Computed values

crystal & symmetry & method & result \\
\hline
Sr$_2$LaRhO$_6$ & P2$_1$/c & r2SCAN & mean Bader basin volume (Sr) 16.9 Å³; mean Bader basin volume (La) 17.8 Å³; mean Bader basin volume (Rh) 10.2 Å³; mean Bader basin volume (O) 14.1 Å³ \\
K$_3$Ho$_3$ZrS$_8$ & R$\bar{3}$m & r2SCAN+rVV10 & mean Bader basin volume (K) 21.1 Å³; mean Bader basin volume (Ho) 15.1 Å³; mean Bader basin volume (Zr) 12.6 Å³; mean Bader basin volume (S) 32.6 Å³ \\
TbAuAl & Pnma & r2SCAN & mean Bader basin volume (Tb) 17.5 Å³; mean Bader basin volume (Au) 33.5 Å³; mean Bader basin volume (Al) 11.4 Å³ \\
C$_{12}$H$_{10}$Cl$_2$N$_6$S$_2$Zn & C2/c & r2SCAN+rVV10 & mean Bader basin volume (Zn) 11.8 Å³; mean Bader basin volume (C) 9.6 Å³; mean Bader basin volume (N) 15.1 Å³; mean Bader basin volume (H) 5.2 Å³; mean Bader basin volume (S) 20.4 Å³; mean Bader basin volume (Cl) 31.9 Å³ \\
CuTi$_5$S$_{10}$ & P$\bar{1}$ & r2SCAN & mean Bader basin volume (Cu) 11.1 Å³; mean Bader basin volume (Ti) 8.8 Å³; mean Bader basin volume (S) 24.0 Å³ \\
SrIrGa & P4/nmm & r2SCAN & mean Bader basin volume (Sr) 22.2 Å³; mean Bader basin volume (Ir) 23.2 Å³; mean Bader basin volume (Ga) 26.1 Å³ \\
Ni$_9$AlSn$_2$ & P4/mmm & r2SCAN & mean Bader basin volume (Ni) 12.2 Å³; mean Bader basin volume (Al) 5.2 Å³; mean Bader basin volume (Sn) 14.6 Å³ \\
Ba$_3$Mn$_2$PtO$_9$ & R$\bar{3}$m & r2SCAN+U & mean Bader basin volume (Ba) 22.0 Å³; mean Bader basin volume (Mn) 6.7 Å³; mean Bader basin volume (Pt) 12.5 Å³; mean Bader basin volume (O) 12.2 Å³ \\
LiBaNb$_2$O$_6$F & I$\bar{4}$m2 & r2SCAN & mean Bader basin volume (Li) 3.7 Å³; mean Bader basin volume (Ba) 20.4 Å³; mean Bader basin volume (Nb) 9.8 Å³; mean Bader basin volume (O) 16.5 Å³; mean Bader basin volume (F) 11.6 Å³ \\
half-Heusler HfPtGe & F$\bar{4}$3m & r2SCAN & mean Bader basin volume (Hf) 13.9 Å³; mean Bader basin volume (Pt) 24.7 Å³; mean Bader basin volume (Ge) 19.2 Å³ \\
ZrV5Mo6 & Immm & r2SCAN & mean Bader basin volume (Zr) 13.4 Å³; mean Bader basin volume (V) 11.1 Å³; mean Bader basin volume (Mo) 18.4 Å³ \\
NaPd4As3 & Imm2 & r2SCAN & mean Bader basin volume (Na) 9.1 Å³; mean Bader basin volume (Pd) 18.6 Å³; mean Bader basin volume (As) 19.6 Å³ \\
CaLa$_4$Ir$_2$ & Ima2 & r2SCAN & mean Bader basin volume (Ca) 22.8 Å³; mean Bader basin volume (La) 33.6 Å³; mean Bader basin volume (Ir) 37.0 Å³ \\
Sr$_2$ScRh$_4$As$_3$ & P$\bar{4}$m2 & r2SCAN & mean Bader basin volume (Sr) 17.3 Å³; mean Bader basin volume (Sc) 11.3 Å³; mean Bader basin volume (Rh) 20.8 Å³; mean Bader basin volume (As) 20.2 Å³ \\
Ba$_5$Cu$_2$In & I4/mcm & r2SCAN & mean Bader basin volume (Ba) 37.1 Å³; mean Bader basin volume (Cu) 36.0 Å³; mean Bader basin volume (In) 63.5 Å³ \\
Y$_2$Mg$_3$Ag & Pmm2 & r2SCAN & mean Bader basin volume (Y) 21.6 Å³; mean Bader basin volume (Mg) 17.8 Å³; mean Bader basin volume (Ag) 38.9 Å³ \\